Simulation summary

r²SCAN run on polar orthorhombic (Pca21) Hf0.5Zr0.5O2 with Al on 6.25% of the cation sites and compensating vacancies on 1.56% of the O sites, biaxially strained (-1%) (111) film, one Hf15Zr15Al2O63 special quasi-random supercell, monodomain state, direction 1 the long axis and direction 3 the polar axis, with P measured from fluorite (remark: not checked against measurements) finished: 33 component of the piezoelectric stress tensor e = -1.54 C/m², 31 component of the piezoelectric stress tensor e = -1.54 C/m², 32 component of the piezoelectric stress tensor e = -1.76 C/m², 15 component of the piezoelectric stress tensor e = -0.16 C/m², 24 component of the piezoelectric stress tensor e = 0.91 C/m²